Calculated properties

Crystal  System  Method  Remark  Result
SiH4 adsorbed on Si-terminated tetragonal MoSi2(112) precovered with 14.5 F per nm²  1.24 nm² cell  rev-vdW-DF2  this method missed its lab check on clean surfaces; the surface itself rearranges; the layer has a lower arrangement that the search missed; may include a further rebuilding of the surface  adsorption energy ΔE_ads (exothermic negative) -0.31 eV; weakening of adsorption relative to the clean surface (positive if weaker) -0.08 eV
N2H4* on W(110)  -  rev-vdW-DF2  this method missed its lab check  adsorption energy ΔE_ads (exothermic negative) -1.85 eV; formation energy (reference species: NH3(g), H2(g)) 0.05 eV